* hydroxylated monoclinic HfO₂(1̄11) slab carrying 2.3 terminal OH groups, 2.3 bridging OH groups and 2.3 H₂O molecules per square nanometer of surface, C atom (in C2H5Zn; bonded to 3 H and C) of the adsorbed product of the step O-H* + ZnEt2 → O-ZnEt* + C2H6, coverage = 0.76/nm2: HSE06 ΔSCF on r2SCAN+rVV10 geometries (remark: its lab check passed, but had no case like this; the product may have lower forms) C 1s core-level binding energy (CLBE, from the surface's pre-adsorption vacuum level, aligned to one measured peak) 289.48 eV
* regular O atom near the interface of SiO₂ on Si(110), 1.0 Å into the amorphous SiO2 from interface 2, total charge +1, reaction: H in a bond of the channel → H on the interface's O: DFT-HSE06 (remark: one path at one site in one model; may include a change elsewhere in the stack; not checked against measurements) forward barrier height 1.55 eV, reverse barrier 1.70 eV, energy of the final state relative to the initial state -0.14 eV
* the reaction SiH3CH3* → CH3* + SiH3* on Si-terminated NiSi2(111) precovered with 5.2 CH3 per nm², 1.15 nm² cell: rev-vdW-DF2 carbon-silicon distance in the activated complex (bond being broken) 2.25 Å, ν‡ (magnitude of the imaginary frequency, fixed slab) 507 1/cm, net Bader charge of the adsorbate at the transition state -0.12 e, zero-point energy correction to the forward activation energy -0.05 eV
* the reaction HCHO* → CH2* + O* on Ir(111) precovered with 2.5 Me-amd per nm², 1.61 nm² cell, Me-amd: N,N'-dimethylacetamidinate: rev-vdW-DF2 (remark: this method missed its lab check on clean surfaces' barriers; the clean surface's value is doubtful; the clean surface's cell may differ in width) ETS(covered) − ETS(clean), both relative to the gas phase 0.07 eV
* Ge•(Si₂Ge) dangling bond near the relaxed Si₀.₅Ge₀.₅(001)/SiO₂ boundary, 0.5 Å into the Si0.5Ge0.5 from interface 2, total charge 0, reaction: Ge-H + H′2 → Ge-H′ + HH′: HISS (remark: one path at one site in one model; the same calculation in HSE06 missed its lab check) reactant-state energy measured from the neutral passivated site and a gas-phase H₂ molecule at infinite separation 0.26 eV, energy of the activated complex (ref. charge-neutral passivated site alone and free H₂) 2.77 eV, final-state energy EFS measured from the neutral passivated site and gas-phase H₂ at infinite separation 0.26 eV
* GeSe (amorphous), reaction Ge-Ge + H2S → Ge-SH + H-Ge of one molecule with one Ge-Ge bond, single site chosen for a low-energy TS: bond length 2.6 Å, Ge under attack bound to 2 Se and 1 Ge, departing Ge bound to 2 Se and 2 Ge with angles of 103°, 110° and 127° to that bond: r2SCAN on r2SCAN+rVV10 geometries (remark: the same calculation in r2SCAN+rVV10 missed its lab check on reaction energies; a learned potential made the glass; other bonds change too; includes a lasting rearrangement of the glass) ΔE_rxn (vs. free molecule + empty glass, negative = favourable) 0.86 eV
* Pt(CH3)3Cp adsorbed on Si-terminated PtSi(011) (axes b < a < c) precovered with 15.8 Si per nm², cell cross-section 1.58 nm^2: rev-vdW-DF2 (remark: this method missed its lab check on clean surfaces; the search may have missed a lower arrangement of the layer; it binds differently on the clean surface) weakening of adsorption relative to the clean surface (positive if weaker) 0.20 eV
* zinc-blende ZnSe (F-43m), vacancy of Se next to a vacancy of Se, charge +2, atom: Zn with 2 Zn at 2.57 to 3.28 Å and 2 Se at 2.58 to 2.75 Å, part of the defect: DFT-r2SCAN ground-state Bader charge of Zn 0.32 e, defect-induced change in the Bader charge on zinc -0.48 e
* protonolysis reaction InF₃ + CH₃C(O)OH → In(CH₃C(O)O)F₂ + HF in the gas phase: ωB97M-V//ωB97X-D3(BJ) Eckart transmission coefficient for the highest-energy transition state at 100 °C 1, Eckart transmission coefficient for the highest-energy transition state at 200 °C 1, Eckart transmission coefficient for the highest-energy transition state at 300 °C 1, Eckart transmission coefficient for the highest-energy transition state at 400 °C 1
* Nb₂O₅ (amorphous), one N2 molecule, energetically preferred site in one glass model, centered 1.13 Å from the nearest atom of the unperturbed network, closest approach N–O at 2.66 Å: r2SCAN+rVV10 (remark: not checked against measurements; a learned potential made the glass; bonds of the glass change; the energy may include a settling of the glass) E_sol (vs. free gas, < 0 if bound) -0.60 eV, ZPE correction to the solution energy 0.05 eV
* CoAl (cobalt aluminide) (Pm3̄m, #221), shear plane (123), shear direction [111̄], remaining stresses zero: RPBE (remark: the same calculation in r2SCAN missed its lab check) theoretical strength in shear τth (first local maximum of the Cauchy stress) 15.3 GPa
* Ti5Si3 (P63/mcm), C migration by the interstitial mechanism, at the highest saddle for diffusion along [001], C next to 3 Ti: DFT-r2SCAN ħω of C (softer of two modes perpendicular to the path, fixed host) 74 meV, energy ħω of the higher of the two C modes transverse to the diffusion path (frozen lattice) 74 meV
* Ta₂N (ditantalum nitride) (P3̄m1, #164), freestanding NW (wire axis ∥ [21̄1̄0], D = 0.47 nm), 4 atoms/cell, cell formula Ta₂N₂: PBEsol on rescaled r2SCAN geometries (remark: not checked against measurements) excess energy over the bulk crystal (0 K, surplus atoms referred to N2) 1.485 eV/atom, excess energy per nominal surface area (0 K, surplus atoms referred to N2) 2.11 J/m²
* hydroxylated monoclinic ZrO2(-111), with 4.5 bridging OH per nm², O atom (bonded to C and Al, and to Zr of the surface) of intact adsorbed AlMe2(OiPr), coverage 0.75 per nm²: r2SCAN on r2SCAN+rVV10 geometries (remark: a bond of the surface opens) ground-state Bader charge of O -1.35 e, Bader atomic charge q(O) in the core-hole final state, hole charge counted -0.80 e, adsorbate's uptake of Bader electrons in response to core ionisation (overstates the charge transfer) 0.17
* F⁻ attack on a SiF₃-OSi(OH)₃ cluster representing SiO₂ with Si–O bond rupture in aqueous medium, extra explicit waters: 6, etchant: 1 M, mechanism: associative: PBE0-D3(BJ)/SMD//B3LYP-D4 (remark: this method missed its lab check) G(reactant complex) − G(separated reactants) at 25 °C -4.0 kJ mol⁻¹, ΔG‡(TS1) vs. separated reactants (Si–F formation, 25 °C) 2.8 kJ mol⁻¹, relative Gibbs energy of intermediate 1 (adduct, 25 °C, separated reactants = 0) -46.2 kJ mol⁻¹, Gibbs energy of the Si–O bond-forming transition state (TS2) at 25 °C measured from the reactants at infinite separation -21.9 kJ mol⁻¹, G_rel of intermediate 2 (adduct, 25 °C, reference: reactants at infinite separation) -40.2 kJ mol⁻¹, Gibbs free energy of the third intermediate (adduct) relative to the separated reactants at 25 °C -20.8 kJ mol⁻¹
* LaF₃ (0001) surface, ligand transfer F* + B(NMe2)3 → NMe2* + BF(NMe2)2, which hands NMe2 to a top La atom (originally bonded to 9 F), 1.33 nm^2 surface supercell: rev-vdW-DF2//r2SCAN+rVV10 (remark: not checked against measurements) reactant adsorption energy before reaction (negative means binding) -0.64 eV
* zincite (zinc oxide), zinc-site tin (SnZn), total spin moment of 0 μB in the +2 charge state and 1 μB in the +1 charge state: DFT-r2SCAN (remark: one charge would lose its carrier to a band; depends on the cell's size; from an extrapolated curve; such values missed their lab check) Franck–Condon relaxation energy in charge state +1 after a vertical transition from charge state +2 0.27 eV, SHR in charge state +1, from the geometry of charge state +2 5.4
* W₅Si₃ (pentatungsten trisilicide) (I4/mcm, #140), W₅Si₃-type, (010)[001] shear, other stress components relaxed: DFT-r2SCAN small-strain shear modulus 115 GPa
* InP (indium phosphide) (F4̄3m, #216), ordered alloy with Sn substituting for 1 of 8 In atoms, neutral In₇SnP₈ supercell, space group F4̄3m, (111)[112̄] shear, all other stress components relaxed: DFT-PBEsol true shear stress at a shear strain of 21% 2.22 GPa, true shear stress at a shear strain of 24.5% 2.46 GPa, true shear stress at a shear strain of 28% 2.64 GPa, true shear stress at a shear strain of 31.5% 2.71 GPa, true shear stress at a shear strain of 35% 2.70 GPa, true shear stress at a shear strain of 38.5% 2.66 GPa
* 4H-SiC(0001), with one H on each top Si atom, after replacing 9.2 H per nm² by Br, removal of one surface atom as SiBr4(g), 0.98 nm² cell: RPBE//r2SCAN+rVV10 (remark: not checked against measurements; a rebuilt layer, which a real surface needn't reach; an upper bound; on the hexagonally stacked one of this polytype's two terraces) energy required for removal at the least strongly held site found, any ligands being taken from the surface 0.99 eV
* Br-doped 2H-MoS₂ (P63/mmc) with 1.56% of S sites substituted (5.8×10²⁰ cm⁻³), bulk layered crystal, periodic neutral dopants, undoped r2SCAN+rVV10 lattice, site symmetry m, no SOC: r2SCAN on r2SCAN+rVV10 geometries (remark: not checked against measurements; another form is close in energy, and other methods may prefer it) computed mean energy of the majority-spin in-gap impurity band above the valence band maximum 0.73 eV, computed minimum energy E_min of the impurity-derived majority-spin gap states (vs. VBM) 0.67 eV, computed in-gap impurity band (IB) upper edge for majority spin (VBM = 0) 0.79 eV, in-gap impurity band filling (majority spin) 99 %, Br-projected weight of the in-gap impurity band (majority spin) 10 %, degree of localisation of the majority-spin in-gap impurity band on the atoms neighbouring Br 60 %
* cubic BAs (F-43m), As on B's site next to As on B's site, charge 0: DFT-r2SCAN (remark: such values missed their lab check; one k-point can split like atoms by about 0.3 eV) initial-state As 3d ΔBE referenced to the defect-free host (1 atom, distance to defect center 1.3 Å, algebraic minimum over 2 nonequivalent sites at that distance) 0.04 eV, initial-state chemical shift of the arsenic 3d binding energy, referenced to the perfect lattice, for the atom with the higher value of 2 distinct kinds lying 1.3 Å from the centre of the defect 0.16 eV, As 3d binding energy shift relative to defect-free bulk in the initial-state approximation (single atom 2.1 Å from the defect centre) -0.84 eV, As 3d binding-energy shift from the defect-free crystal in the initial-state approximation (average of 4 atoms 2.9 Å from the defect center) 0.21 eV, As 3d binding energy shift relative to defect-free bulk in the initial-state approximation (single atom 3.5 Å from the defect centre) 0.18 eV, As 3d binding energy shift relative to defect-free bulk in the initial-state approximation (single atom 3.6 Å from the defect centre) -0.14 eV
* a single Co adatom on Ti(0001) under 3% of biaxial tension: r2SCAN+rVV10 (remark: this method missed its lab check on metal adatoms; the adatom is metastable, as it's lower once it enters or rearranges the surface; functionals disagree on its spin) adatom binding energy relative to the free atom (negative = bound) -4.008 eV
* V adatom on Rh(110): transition-state theory on PBEsol (remark: the same calculation in r2SCAN+rVV10 missed its lab check on barriers; the adatom is metastable, as it's lower once it enters or rearranges the surface; functionals disagree on its spin; only a scale, as the barrier is under 3 kT) Γ_hop per path in the easiest direction at 400 °C 1.2e+11 s⁻¹